DFT results

Calculations on KP₂Ru₂ (No. 139) with r²SCAN+rVV10 yield a magnetic moment per atom of 0.00 Bohr magnetons per atom.
Calculations on a neutral missing O atom in FeLa₂LiO₆ (No. 148) (O-rich chemical potentials) with r²SCAN+U yield a defect formation energy of 1.82 eV.